Computed values

B3LYP-D4/C-PCM run on Sn–O bond scission in Sn(OH)3-OSn(OH)3, a molecular model of SnO2, via acidic hydrolysis with H3O⁺ in water, hydrolysis in 1 M etchant with 6 extra explicit solvent waters (remark: this method missed its lab check; the metal has fewer neighbors than in many solids, so may react far more easily than its film; the metal may hold too few waters; ωB97M-V's barriers on metals are below measured ones; forms with a further bridge, which can be much lower, were left out) finished: Gibbs energy rise at 25 °C (between the two points that set ωB97M-V's barrier) = 55.2 kJ/mol
B3LYP-D4/C-PCM run on cleavage of the Sc–O bond by aqueous F⁻ in the Sc(OH)F(H2O)-OSc(OH)2(H2O) cluster model of Sc2O3, extra explicit waters: 3, etchant: 1 M, path: new group binds to the metal first (remark: this method missed its lab check; the metal has fewer neighbors than in many solids, so may react far more easily than its film; the metal may hold too few waters; ωB97M-V's barriers on metals are below measured ones; forms with a further bridge, which can be much lower, were left out) finished: Gibbs energy rise at 25 °C (between the two points that set ωB97M-V's barrier) = 44.9 kJ/mol
B3LYP-D4/C-PCM run on aqueous Si-F bond hydrolysis in the halogen-etched Si model cluster Si(SiH3)3-F, 4 additional explicit water molecules, pure water, associative mechanism (remark: this method missed its lab check) finished: Gibbs energy rise at 25 °C (between the two points that set ωB97M-V's barrier) = 83.4 kJ/mol
B3LYP-D4/C-PCM run on aqueous cleavage of the Si-N bond of SiCl(OH)2-NHSiH3 (a cluster model of nitride with leftover Cl) by F⁻ with NH4⁺, associative mechanism, 3 additional explicit waters, preformed etchant complex at 1 mol/L (remark: this method missed its lab check; ωB97M-V's Si-N barriers are far below those from measured etch rates) finished: Gibbs energy rise at 25 °C (between the two points that set ωB97M-V's barrier) = 57.6 kJ/mol
B3LYP-D4/C-PCM run on H3PO4-assisted hydrolysis of the Si–Ge bond in the SiGe cluster model Si(GeH3)3-GeH3 in aqueous solution, reactants plus 3 explicit H2O, etchant conc. 1 M, direct non-adduct route (remark: this method missed its lab check; rough, as its top isn't a saddle; ωB97M-V's barriers for Ge and SiGe are far above those from measured etch rates) finished: Gibbs energy rise at 25 °C (between the two points that set ωB97M-V's barrier) = 153.5 kJ/mol
B3LYP-D4/C-PCM run on aqueous cleavage of the Si-As bond of SiF3-AsH2 (a cluster model of arsenic-doped silicon) by F⁻, plus 3 explicit H2O, etchant conc. 1 M, proceeding associatively (remark: this method missed its lab check) finished: Gibbs energy rise at 25 °C (between the two points that set ωB97M-V's barrier) = 69.5 kJ/mol
B3LYP-D4/C-PCM run on the aqueous cleavage of the Si-N bond of SiF3-N(SiH3)2 (a cluster model of silicon nitride) by H3PO4, 2 further explicit waters, etchant at 1 mol/L, associative path (remark: this method missed its lab check; ωB97M-V's Si-N barriers are far below those from measured etch rates) finished: Gibbs energy rise at 25 °C (between the two points that set ωB97M-V's barrier) = 41.5 kJ/mol
B3LYP-D4/C-PCM run on Ge-Si bond breaking by NH2O⁻(aq) in SiGe modeled as a GeH3-SiH3 cluster, reactants plus 3 explicit H2O, etchant conc. 1 M, direct non-adduct route (remark: this method missed its lab check; ωB97M-V's barriers for Ge and SiGe are far above those from measured etch rates) finished: Gibbs energy rise at 25 °C (between the two points that set ωB97M-V's barrier) = 129.1 kJ/mol
B3LYP-D4/C-PCM run on H3PO4 attack on a MoO2(OH)-OMoO2OH cluster representing MoO3 with Mo–O bond rupture in aqueous medium, extra explicit waters: 2, etchant: 1 M, path: new group binds to the metal first (remark: this method missed its lab check; a lower path may exist; the metal has fewer neighbors than in many solids, so may react far more easily than its film; the metal may hold too few waters; ωB97M-V's barriers on metals are below measured ones; forms with a further bridge, which can be much lower, were left out) finished: Gibbs energy rise at 25 °C (between the two points that set ωB97M-V's barrier) = 16.6 kJ/mol
B3LYP-D4/C-PCM run on aqueous cleavage of the Zn-O bond of Zn(OH)(H2O)2-OZn(OH)(H2O)2 (a cluster model of an oxide of In, Ga, Zn or Sn, such as IGZO or ITO) by NH2OH (by its O), extra explicit waters: 3, etchant: 1 M, path: new group binds to the metal first (remark: this method missed its lab check; the metal has fewer neighbors than in many solids, so may react far more easily than its film; the metal may hold too few waters; ωB97M-V's barriers on metals are below measured ones; forms with a further bridge, which can be much lower, were left out) finished: Gibbs energy rise at 25 °C (between the two points that set ωB97M-V's barrier) = 23.1 kJ/mol
B3LYP-D4/C-PCM run on Si–O bond cleavage by aqueous F⁻ in the low-k organosilicate cluster model Si(CH3)2(OH)-OSi(OH)3, plus 3 explicit H2O, etchant conc. 1 M, proceeding associatively (remark: this method missed its lab check) finished: Gibbs energy rise at 25 °C (between the two points that set ωB97M-V's barrier) = 84.0 kJ/mol
B3LYP-D4/C-PCM run on Ge-O bond breaking by OH⁻(aq) in GeO2 modeled as a Ge(OH)3-OGe(OH)3 cluster, no further explicit waters, etchant at 1 mol/L, associative path (remark: this method missed its lab check; with so few waters the barrier may be far off) finished: Gibbs energy rise at 25 °C (between the two points that set ωB97M-V's barrier) = 25.2 kJ/mol